Calculated properties

Within PBEsol, Nb4CoSi(112) [P4/mcc] (without spin polarization) is found to have a work function of 4.22 eV.
orthorhombic Sr2Si was studied in HSE06, where its calculated least direct gap equals 0.82 eV, its density equals 3.37 g/cm³ and its energy above competing phases equals -28 meV/atom.
Within r2SCAN, TiVGaC [P-3m1] is found to have a formation energy of -0.71 eV/atom.
Within r2SCAN, MgFePt6 [Fm-3m] is found to have a bulk modulus of 230 GPa.